Computed values

Calculations on 1L-NbOBr₂ in the NbOI₂-type phase (at +2% strain along the metal-oxygen chain axis with the other axis held, in a form with no polar shift, on the polar form's lattice) with PBEsol (remark: not checked against measurements) yield a total energy minus that of the polar form of 122.78 meV per 8-atom cell.